| Formula | System | Theory | Remark | Result |
|---|---|---|---|---|
| gaseous MoOBr | 10 Pa in 100 Pa of N2 | unimolecular rate theory on PBE0-D3(BJ) | the same calculation in ωB97M-V missed its lab check on main-group rates | upper bound on the total one-step unimolecular decomposition rate constant, as log10(k/s⁻¹), at 100 °C -45.3; upper bound on the total one-step unimolecular decomposition rate constant, as log10(k/s⁻¹), at 200 °C -33.7; upper bound on the total one-step unimolecular decomposition rate constant, as log10(k/s⁻¹), at 300 °C -26.2; upper bound on the total one-step unimolecular decomposition rate constant, as log10(k/s⁻¹), at 400 °C -20.9 |
| gaseous SiF3I | 10 Pa in 100 Pa of N2 | unimolecular rate theory on CCSD(T)//PBE0-D3(BJ) | the same calculation in ωB97M-V missed its lab check on main-group rates | upper bound on the total one-step unimolecular decomposition rate constant, as log10(k/s⁻¹), at 100 °C -29.9; upper bound on the total one-step unimolecular decomposition rate constant, as log10(k/s⁻¹), at 200 °C -20.6; upper bound on the total one-step unimolecular decomposition rate constant, as log10(k/s⁻¹), at 300 °C -14.6; upper bound on the total one-step unimolecular decomposition rate constant, as log10(k/s⁻¹), at 400 °C -10.5 |
| gaseous CH3Cl | 10 Pa in 100 Pa of N2 | unimolecular rate theory on ωB97M(2)//PBE0-D3(BJ) | the same calculation in ωB97M-V missed its lab check on main-group rates | upper bound on the total one-step unimolecular decomposition rate constant, as log10(k/s⁻¹), at 100 °C -35.8; upper bound on the total one-step unimolecular decomposition rate constant, as log10(k/s⁻¹), at 200 °C -25.6; upper bound on the total one-step unimolecular decomposition rate constant, as log10(k/s⁻¹), at 300 °C -19.0; upper bound on the total one-step unimolecular decomposition rate constant, as log10(k/s⁻¹), at 400 °C -14.4 |
| gaseous HMe-amd | 10 Pa in 100 Pa of N2, HMe-amd: N,N'-dimethylacetamidine | unimolecular rate theory on r2SCAN-D4//PBE0-D3(BJ) | the same calculation in ωB97M-V missed its lab check on main-group rates; faster routes may be missing | upper bound on the total one-step unimolecular decomposition rate constant, as log10(k/s⁻¹), at 100 °C -21.9; upper bound on the total one-step unimolecular decomposition rate constant, as log10(k/s⁻¹), at 200 °C -13.2; upper bound on the total one-step unimolecular decomposition rate constant, as log10(k/s⁻¹), at 300 °C -7.5; upper bound on the total one-step unimolecular decomposition rate constant, as log10(k/s⁻¹), at 400 °C -3.5; lower bound on the temperature at which the total one-step unimolecular decomposition rate reaches 0.01 s⁻¹ 450 °C |
| gaseous cyclo[C(CH2CH3)CH2CH2CH2CH] | 10 Pa in 100 Pa of N2 | unimolecular rate theory on ωB97M(2)//PBE0-D3(BJ) | the same calculation in ωB97M-V missed its lab check on main-group rates; faster routes may be missing | upper bound on the total one-step unimolecular decomposition rate constant, as log10(k/s⁻¹), at 100 °C -22.3; upper bound on the total one-step unimolecular decomposition rate constant, as log10(k/s⁻¹), at 200 °C -14.9; upper bound on the total one-step unimolecular decomposition rate constant, as log10(k/s⁻¹), at 300 °C -9.9; upper bound on the total one-step unimolecular decomposition rate constant, as log10(k/s⁻¹), at 400 °C -5.9; lower bound on the temperature at which the total one-step unimolecular decomposition rate reaches 0.01 s⁻¹ 525 °C |
| gaseous PtF5 | 10 Pa in 100 Pa of N2 | unimolecular rate theory on PBE0-D3(BJ) | the same calculation in ωB97M-V missed its lab check on main-group rates; spin-orbit coupling is treated only roughly | upper bound on the total one-step unimolecular decomposition rate constant, as log10(k/s⁻¹), at 100 °C -2.7; upper bound on the total one-step unimolecular decomposition rate constant, as log10(k/s⁻¹), at 200 °C 0.4; upper bound on the total one-step unimolecular decomposition rate constant, as log10(k/s⁻¹), at 300 °C 2.3; upper bound on the total one-step unimolecular decomposition rate constant, as log10(k/s⁻¹), at 400 °C 3.5; lower bound on the temperature at which the total one-step unimolecular decomposition rate reaches 0.01 s⁻¹ 120 °C |
| gaseous Al(Me-amd)Cl2 | 10 Pa in 100 Pa of N2, Me-amd: N,N'-dimethylacetamidinate | unimolecular rate theory on CCSD(T)//PBE0-D3(BJ) | the same calculation in ωB97M-V missed its lab check on main-group rates | upper bound on the total one-step unimolecular decomposition rate constant, as log10(k/s⁻¹), at 100 °C -22.8; upper bound on the total one-step unimolecular decomposition rate constant, as log10(k/s⁻¹), at 200 °C -15.0; upper bound on the total one-step unimolecular decomposition rate constant, as log10(k/s⁻¹), at 300 °C -10.0; upper bound on the total one-step unimolecular decomposition rate constant, as log10(k/s⁻¹), at 400 °C -6.4; lower bound on the temperature at which the total one-step unimolecular decomposition rate reaches 0.01 s⁻¹ 585 °C |